First-principles data

With mBEEF, we obtain for a (100)-oriented ZrNi$_{2}$Si$_{2}$ surface [I4/mmm, tetragonal] (11.2 Å film) a work function of 4.69 eV.
With HSE, we obtain for a (100)-oriented NiCu$_{3}$ surface [I4/mmm, tetragonal] (5.3 Å film) (remark: doubtful) a work function of 4.46 eV.
With optB88-vdW, we obtain for a (111) film of VPd3 (about 11 Å thick) a work function of 4.94 eV.
Calculations on a thin film exposing the (110) face of MgRuGa (about 14 Å thick) with HSE yield a work function of 4.18 eV.
With PBEsol+D3, we obtain for a two-dimensional crystal of SnGeSb$_{4}$Te$_{8}$ [Pm, monoclinic] (2 layers) (remark: doubtful) a work function of 5.18 eV.
Calculations on a (110)-oriented Nb$_{5}$Mo$_{4}$ surface [I4/mmm, tetragonal] (20.4 Å film) with GGA-PBEsol yield a work function of 4.56 eV.
With GGA-PBEsol, we obtain for a (0001)-oriented ZrTi$_{6}$Ge$_{4}$ surface [R-3m, rhombohedral] (21.1 Å film) a work function of 4.73 eV.
Calculations on a (110)-oriented Mg$_{5}$Pd surface [P4/mmm, tetragonal] (9.1 Å film) with r2SCAN+SOC yield a work function of 3.79 eV.
With r²SCAN, we obtain for the (11-20) surface of BaNi2Ge [R-3m] (4.1 Å film) a work function of 2.88 eV.
Calculations on a (11-20)-oriented RbCrSe$_{2}$ surface [P-3m1, trigonal] (3.8 Å film) with r²SCAN (remark: doubtful) yield a work function of 3.26 eV.
With r²SCAN, we obtain for a thin film exposing the (0001) face of Sc$_{4}$Ir$_{2}$Si (about 15 Å thick (on the ordered crystal's own axes), with Ti for the outermost Sc) (remark: doubtful) a work function of 3.12 eV.
With r²SCAN, we obtain for a thin film exposing the (110) face of NbPdZn$_{2}$ (about 8 Å thick (on the ordered crystal's own axes), with Ti for the outermost Nb) (remark: doubtful) a work function of 4.22 eV.
Calculations on the (110) surface of Ag3Cu2 [P4mm] (8.1 Å film) with DFT-LDA yield a work function of 4.84 eV.
Calculations on a (10-10) film of CaHgSn (about 8 Å thick, with Cd for the outermost Hg) with HSE yield a work function of 4.04 eV.
With HSE, we obtain for a (110)-oriented YScAgCu surface [P4mm, tetragonal] (7.2 Å film) a work function of 3.29 eV.
With r²SCAN, we obtain for a (100)-oriented CaPtSiGe$_{2}$ surface [I4mm, tetragonal] (17.4 Å film) a work function of 4.15 eV.
With r²SCAN, we obtain for a (010)-oriented Au$_{6}$Ag$_{2}$Ge surface [Cmmm, orthorhombic] (14.1 Å film) a work function of 4.93 eV.
Calculations on a (100)-oriented CaPt$_{2}$AlGe surface [P4/nmm, tetragonal] (4.1 Å film) with GGA-PBEsol yield a work function of 3.69 eV.
Calculations on a (100)-oriented RhPt$_{8}$Al$_{2}$ surface [C2/m, monoclinic] (13.3 Å film) with HSE12s yield a work function of 4.90 eV.
Calculations on a (11-20) film of V2IrC (about 7 Å thick (on the ordered crystal's own axes)) with vdW-DF3-opt2 yield a work function of 4.46 eV.
With HSE, we obtain for a (001)-oriented FeAuZn surface [P4/nmm, tetragonal] (9.5 Å film) (remark: doubtful) a work function of 4.38 eV.
With GGA-PBEsol, we obtain for a (110)-oriented Hf$_{2}$VC$_{3}$ surface [I4/mmm, tetragonal] (4.5 Å film) a work function of 3.34 eV.
With optB86b-vdW, we obtain for the (100) surface of CaMnFeSi2 [I-4m2] (7.7 Å film) a work function of 4.01 eV.
Calculations on a (100)-oriented MoRu surface [C2, monoclinic] (7.0 Å film) with vdW-DF-cx yield a work function of 4.00 eV.
With rVV10, we obtain for a two-dimensional crystal of HfTi$_{2}$VSe$_{8}$ [P2/m, monoclinic] (1 layer) a work function of 5.56 eV.
Calculations on a (100)-oriented Ni$_{3}$Al surface [Pmmn, orthorhombic] (8.1 Å film) with r²SCAN yield a work function of 4.98 eV.
Calculations on a (010)-oriented MgHf$_{5}$N$_{6}$ surface [C2/m, monoclinic] (14.2 Å film) with r²SCAN yield a work function of 3.40 eV.
With r²SCAN, we obtain for a (001) film of Ti5O2 (about 8 Å thick, with Zr for the outermost Ti) a work function of 2.98 eV.
With MVS, we obtain for the (110) surface of TiNbPdZn [P4mm] (4.0 Å film) a work function of 3.95 eV.
With r²SCAN, we obtain for a (11-20)-oriented Fe$_{6}$Co surface [R-3, rhombohedral] (5.2 Å film) a work function of 4.31 eV.
Calculations on a (110)-oriented La$_{4}$GeP$_{2}$ surface [Cmcm, orthorhombic] (8.1 Å film) with r2SCAN+SOC yield a work function of 2.32 eV.
With r²SCAN, we obtain for a (100)-oriented stannite Cu$_{2}$FeSnS$_{4}$ surface (13.5 Å film) (remark: not the ground state) a work function of 5.69 eV.